revPBE gives ScBiO2S (I4mm) a conduction-band effective mass of 0.45 m0. DFT-PBE predicts that FeI3O9 (P63) (uniaxial [0001] strain of +2.4%) (remark: not the ground state) has a volume of 15.9 A^3/atom. DFT-r2SCAN gives ordered Sn0.25Ge0.75S (C2/m) a volume of 21.1 A^3/atom. DFT-PBEsol gives CoRuGeSi (P4mm) (-3% biaxial strain in the (110) plane) an ε_⊥ (normal to the (110) plane) of 2.047 %.